Calculated properties

An O atom (neighbours Ga at 1.85 Å (which has 3 O), Ga at 1.92 Å (4 O), Ga at 1.94 Å (4 O); 2.56 Å from the defect) at an O vacancy (charge +1; the missing O was bonded to 1 Ga and 2 Zn; nearest metals Zn at 1.6 Å, Ga at 1.8 Å, Zn at 2.4 Å, Ga at 3.2 Å and Zn at 3.4 Å) in amorphous Ga-Zn-O with Ga:Zn = 1:2 was studied in r2SCAN (remark: a learned potential made the glass; this form is never the stable one in HSE06), where its s-orbital spin population in the atom's PAW sphere equals 0.005 electrons and its p-projected spin density integrated over the atomic PAW sphere equals 0.052 electrons.

Within binary-encounter-Bethe (BEB) theory on Hartree-Fock orbitals with an ωB97M-V threshold, gaseous Rh(Me-amd) (name: (N,N'-dimethylacetamidinato)rhodium) (remark: not checked against measurements; Hartree-Fock's electronic state may differ from DFT's; a ground state's spin is unsure) is found to have a total electron-impact ionization cross section Q$_{ion}$(50 eV) of 19.9 Å², a total electron-impact ionization cross section Q$_{ion}$(70 eV) of 21.1 Å², a total electron-impact ionization cross section Q$_{ion}$(100 eV) of 20.7 Å², a total electron-impact ionization cross section Q$_{ion}$(200 eV) of 16.7 Å², a total electron-impact ionization cross section Q$_{ion}$(500 eV) of 9.98 Å² and a total electron-impact ionization cross section Q$_{ion}$(1000 eV) of 6.09 Å².

A Hf atom (in C6H18HfN3; bonded to 3 N, and to N and 2 O of the surface) of the adsorbed product of the step N-H* + Hf(NMe2)4 → N-Hf(NMe2)3* + HNMe2 on aminated m-HfO$_{2}$(001) surface with bridging NH$_{2}$ and bridging OH coverages of 3.8 and 3.8 nm⁻², respectively (coverage 0.95 per nm²) was studied in r2SCAN on r2SCAN+rVV10 geometries (remark: the surface is metastable, as it has a lower form; the product may have lower forms), where its net Bader charge of the hafnium atom in the ground state equals 2.43 e, its q$_{Bader}$(Hf) with the core hole (hole charge included) equals 2.45 e and its Bader electrons gained by the adsorbate upon core-hole creation (overestimates the charge transfer) equals 0.35.

Within rev-vdW-DF2//r2SCAN+rVV10, FC6H4NH2 adsorbed on bare (0001) face of ruthenium (1.01 nm² cell) (remark: this method missed its lab check on desorption) is found to have a molecular E$_{ads}$, negative for exothermic adsorption of -2.90 eV.

Within r2SCAN ΔSCF, an In atom (neighbours O at 2.08, 2.10, 2.11, 2.16, 2.25 and 2.28 Å; nearest metal In at 3.08 Å) in a-InGaZnO (In:Ga:Zn = 1:3:2) (defect-free, quenched sample 3) (remark: not checked against measurements; a learned potential made the glass) is found to have an In 3d chemical shift in binding energy, referenced to the average of all In sites in the defect-free film of -0.51 eV.

Interstitial H (charge 0; as H on metal; nearest metals Zn at 1.8 Å, Ga at 2.1 Å, Ga at 2.4 Å, Ga at 2.6 Å and Ga at 3.3 Å) in amorphous InGaZnO$_{4}$ cooled from the melt at 3 K/ps was studied in r2SCAN (remark: not checked against measurements; a learned potential made the glass; the structure isn't a minimum in HSE06; this form is never the stable one in HSE06), where its In, Ga and H hyperfine-induced ESR width (SD of the full spectrum about its centre) equals 18.0 mT, its standard deviation of the full EPR spectrum due to In, Ga and H hyperfine splittings excluding the largest-contributing nucleus equals 5.0 mT and its spin participation ratio (as a fraction of a cell of about 170 atoms) equals 0.036.

An O dopant on a N site next to a C dopant on a Si site (O$_\text{N}$–C$_\text{Si}$) in β-Si$_{3}$N$_{4}$ (space group P6$_{3}$/m) (charge -2, spin 1/2, on the N site with 3 Si at a mean 1.74 Å, about C1 symmetry, nucleus: Si with 1 O at 1.64 Å, 3 N at 1.75 to 2.08 Å and 1 C at 1.95 Å, 1.95 Å from the atom with the most spin) was studied in r2SCAN on HSE06 geometries, where its atomic spin population (Voronoi partitioning) equals -0.008 electrons.

The reaction In* + 3 F* + 2 PMe3(g) → In vacancy + InF3(PMe3)2(g) at a top In atom (originally bonded to 3 O and 3 F) on F-terminated bixbyite In$_{2}$O$_{3}$(111) (3.4 F nm⁻²) (1.78 nm² cell) was studied in HSE06-D3(BJ)//r2SCAN+rVV10 (remark: not checked against measurements), where its overall ΔE per removed atom equals 3.40 eV.

[Ge(C$_{3}$H$_{4}$O$_{3}$)(OH)$_{2}$(H$_{2}$O)] in aqueous solution (trigonal bipyramidal, singlet, ligand bound by 1 alcohol O and 1 carboxyl O; ligand, in any protonation state: L-lactate) was studied in ωB97M-V/SMD//B3LYP-D4 with no outer waters, where its intrinsic atomic orbital (IAO) charge of the Ge atom equals 1.75 e, its intrinsic atomic orbital charge on the L-lactate ligand equals -1.09 e, its mean q$_{IAO}$ per OH ligand equals -0.45 e, its sum of IAO atomic charges over the coordinated water molecule equals 0.24 e and its partial charge on the most positive H atom from intrinsic atomic orbital analysis equals 0.454 e.

Rh6 on S-deficient monolayer MoS$_{2}$ (freestanding, one S vacancy per 16 top S sites) (lowest form found, unreacted with the surface) was studied in HSE06+D3(BJ)//r2SCAN+rVV10 (remark: the same calculation in r2SCAN+rVV10 missed its lab check; each separated part has a vacancy of its own; rests on an intact structure that is metastable against reacting with the surface; the program warned about an electronic state), where its energy gain per atom on clustering of isolated adatoms (positive if clustering is favourable) equals -0.95 eV and its ΔE of fission into supported clusters of size 4 and 2 equals -0.40 eV.

the gas-phase dissociative electron attachment e⁻ + MoO2(OH) → MoO2⁻ + OH was studied in B2GP-PLYP-D3(BJ)//ωB97X-D3(BJ) (remark: not checked against measurements), where its thermochemical onset at 0 K equals 3.03 eV.

Within r2SCAN + transition-state theory with r2SCAN vibrations, Ru_Al–V_Al defect complex in Ru$_{2}$Al$_{3}$ (space group I4/mmm) (remark: this method missed its lab check on diffusion in compounds; its lowest form is Ru vacancy plus 2 × Ru on Al's site; uses lower magnetic states in which it wasn't relaxed) is found to have a log10 of the defect diffusivity in the basal plane in cm²/s at 300 °C of -12.7.

wurtzite GaN co-doped with Zn (8.33% of cation sites) and Si (8.33% of cation sites) ((0001) film at +2% biaxial strain, one quasi-random Ga40Zn4Si4N48 cell) was studied in r2SCAN+rVV10 (remark: this method missed its lab check), where its optical dielectric constant normal to the c-axis equals 5.52 and its electronic dielectric constant along [0001] equals 5.57.

HF-dosed SiO$_{2}$ (0001) surface (α-quartz, initially 9.7 geminal Si-OH per nm²) after adsorption of 1.4 HF per nm² (1.44 nm² cell) was studied in HSE06//r2SCAN+rVV10, where its change in vacuum level on surface modification, aligned to the potential in the slab interior equals -0.34 eV.

Within B2GP-PLYP-D3(BJ)//ωB97X-D3(BJ), the gas-phase dissociation Mo(NtBu)2Me → Mo(NtBu)2 + CH3 (remark: not checked against measurements; a ground state's spin is unsure) is found to have a dissociation energy at 0 K of 3.05 eV.

HfCl4 adsorbed on a full inhibitor layer of 2,2,6,6-tetramethyl-3,5-heptanedione (enol) (bound by Hthd → C11H19O2* + ½ H2; 1.3 per nm²), less one molecule per cell, on bare (110) face of tungsten (1.48 nm² cell) was studied in r2SCAN+rVV10 (remark: not checked against measurements), where its molecular E$_{ads}$, negative for exothermic adsorption equals -3.28 eV.

an adsorbed H atom on Co/Si-terminated CoSi(100) in the presence of preadsorbed Si (15.4 atoms nm⁻²) (1.17 nm² cell) was studied in rev-vdW-DF2 (remark: the surface itself rearranges; the layer rearranges into a higher form than its reference, and a lower one may exist), where its shortest interfacial H–Si bond, adsorbate H to surface Si equals 1.50 angstrom.

Within LAK + Landauer transport, the (201)[010] symmetric tilt grain boundary in C11b MoSi2 (remark: the same calculation in r2SCAN missed its lab check on pure metals' clean boundaries; sensitive to the cell, as the crystal has few channels) is found to have a resistance-area product of 11.9 fΩ m², a mean electron reflectance of 55.9 % and an area-normalized Landauer conductance of 0.04689 ×10¹⁵ S/m².

An O atom (bonded to 2 Si at 1.60 to 1.61 Å with an angle of 141°; 2.6 Å into the amorphous SiO2 from the SiO2/HfO2 interface nearest the channel's lower face) in a stack of HfO$_{2}$/SiO$_{2}$ gate stack on Si(110) was studied in r2SCAN ΔSCF on HSE06 geometries (remark: atoms' shifts narrowly missed their lab check; one small model of the interface), where its O 1s CLS (ref. mean BE inside a-SiO$_{2}$ on the upper channel surface) equals -0.31 eV.

CH$_{3}$C(N)NCH(CH$_{2}$)CH$_{2}$(a) → CH$_{3}$C(N)NCH(CH)CH$_{2}$(a) + H(a) on CoAl(110)-Al/Co was studied in harmonic transition-state theory on RPBE//rev-vdW-DF2, where its lg(k$_{fwd}$/s⁻¹) at 200 °C equals 8.7, its lg(k$_{fwd}$/s⁻¹) at 300 °C equals 9.5, its lg(k$_{fwd}$/s⁻¹) at 400 °C equals 10.1 and its log10 of the reverse reaction rate per site in s⁻¹ at unit coverages and 300 °C equals 7.5.

interstitial Ta in amorphous WN (relaxed from the largest voids, mean over sites) was studied in PBEsol on r2SCAN geometries (remark: the same calculation in r2SCAN missed its lab check; a learned potential made the glass; other atoms move most in some hops; single hops understate the barrier to diffusion), where its lowest hopping barrier (single jump) equals 1.49 eV and its saddle-point energy of the lowest-barrier hop relative to bulk Ta equals -0.05 eV.

the reaction AlBr2I* → AlBr2* + I* on Al/Sc-terminated Al3Sc(111) was studied in rev-vdW-DF2 (remark: the saddle has no imaginary mode on a rigid slab), where its r(Al···I) of the scissile bond in the transition structure equals 2.97 angstrom, its net adsorbate charge at the transition state from Bader analysis equals -0.92 e and its zero-point energy correction to the forward activation energy equals -0.01 eV.

Within r2SCAN+rVV10//rev-vdW-DF2, the reaction Mo((CH3)3CN)(N(CH3)2)2* → Mo((CH3)3CN)(N(CH3)2)* + N(CH3)2* on Mo(111) (remark: the same calculation in rev-vdW-DF2 missed its lab check) is found to have an activation energy from the adsorbed reactant of 0.08 eV.

The etch step CCl4(g) → CCl3 (near the surface, with no covalent bond to it) + Cl (on 1 Al) (CCl4 breaking its C-Cl bond) on Al(111) at zero adsorbate coverage (1.10 nm² cell) was studied in transition-state theory on r2SCAN+rVV10 (remark: not checked against measurements; the path was followed in a higher electronic state), where its log10 of the reaction rate per free site (s⁻¹) from the gas at 1 Torr and 600 °C equals 4.0 and its lg(k/s⁻¹) at 25 °C, reactant already adsorbed equals 11.8.

Within ωB97M-V//ωB97X-D3(BJ), the gas-phase ion-pair formation e⁻ + AlMe2(OiPr) → AlMe(OiPr)⁺ + CH3⁻ + e⁻ (remark: not checked against measurements) is found to have a thermochemical onset at 0 K of 9.71 eV.

Within r2SCAN+rVV10, the reaction Si-O + NH3 → Si-NH2 + H-O of one molecule with one Si-O bond in OSG network (SiCOH) of composition Si$_{22}$C$_{22}$O$_{33}$H$_{66}$ with as many CH3 groups as silicon atoms (at one 1.62 Å bond picked as typical, with the attacked Si bonded to 3 O and 1 C, and the leaving O to 2 Si at an angle of 150° to the bond) (remark: barely checked against measurements; the glass is a bond-switching model; probably about 0.2 eV too low, to judge by coupled cluster on molecules) is found to have an E(TS) − E(free molecule) − E(empty glass) of 1.46 eV and a reaction barrier measured from the molecule's most stable state beside the bond of 1.68 eV.

the layered hexagonal polymorph of Al$_{0.67}$Sc$_{0.33}$N (kept unbuckled) containing 4.17% titanium in its cation sublattice and 4.17% carbon in its anion sublattice (stress-free, one quasi-random Al30Sc16Ti2C2N46 cell) was studied in r2SCAN (remark: not checked against measurements), where its energy relative to the wurtzite phase equals 78.5 meV per formula unit.

Within r2SCAN+rVV10, initially bare Cu(110), after adsorbing 11.2 S per nm² (0.72 nm² cell) (remark: a rebuilt layer, which a real surface needn't reach; from a provisional projection) is found to have a pre-modification mean ICOHP of the Cu-Cu back bonds that survive, at surface Cu that becomes bonded to 2 added S of -0.86 eV and a mean ICOHP per intact Cu–Cu back bond in the modified surface, surface Cu carrying 2 added S of -0.75 eV.

Within vdW-DF2, CF$_{3}$COOH/CoSi$_{2}$(111), clean surface, Si-Co-Si trilayer termination (coverage 0.91 per nm², reacted: split into OH (on Co and Si) and C2OF3 (on Co and Si), 1 C-O bond opened) (remark: not checked against measurements; other products may be lower) is found to have a reactive chemisorption energy, gas-phase reference (negative = exothermic) of -1.14 eV.

The reaction MoCl5 → MoCl4* + Cl* at a full inhibitor layer of butyl(dimethylamino)dimethylsilane (bound by SiMe2(nBu)(NMe2) + H* → SiC6H15* + C2H7N; 2.7 per nm²), less one molecule per cell, on amorphous Al$_{2}$O$_{3}$ surface with an OH density of 7.2 nm⁻² (1.11 nm² cell) was studied in HSE06-D3(BJ)//r2SCAN+rVV10 (remark: not checked against measurements; an unconfirmed saddle; one patch of a glass that a learned potential made; the reference layer relaxed to a lower form; the slab has a lower form), where its energy of the transition state with respect to the separated reactants equals -0.19 eV, its transition-state energy relative to the adsorbed state equals 1.13 eV and its inhibitor-induced shift in transition-state energy (inhibited minus uninhibited surface, each at its best site) equals 1.77 eV.

Within r2SCAN, an O atom (neighbours Ga at 1.81 Å (which has 3 O), Zn at 1.98 Å (4 O), In at 2.11 Å (5 O); 3.19 Å from the defect) at an O vacancy (charge +1; the missing O was bonded to 1 In, 1 Ga and 1 Zn; nearest metals Ga at 1.9 Å, Zn at 2.4 Å, In at 2.5 Å, Zn at 2.9 Å and In at 3.5 Å) in amorphous In-Ga-Zn oxide (In:Ga:Zn = 4:2:3) (remark: not checked against measurements; a learned potential made the glass; it may ionize in a larger cell; this form is never the stable one in HSE06) is found to have a ¹⁷O Fermi contact term of -62.9 MHz, a smallest-magnitude principal component of the oxygen-17 hyperfine interaction of -52.4 MHz, a principal ¹⁷O hyperfine coupling constant of intermediate magnitude of -53.0 MHz and a principal ¹⁷O hyperfine coupling constant of largest magnitude of -83.3 MHz.

wurtzite AlN with B on 16.7% of the cation sites, with the dopants filling adjacent basal planes in turn (stress-free, Al40B8N48 cell, uniform polarization reversal through the layered hexagonal structure) was studied in r2SCAN (remark: not checked against measurements), where its switching barrier E$_{b}$ equals 375.5 meV per formula unit and its ΔE between final and initial polarization states, E$_{final}$ − E$_{initial}$, with dopants kept on their original sites equals -0.1 meV per formula unit.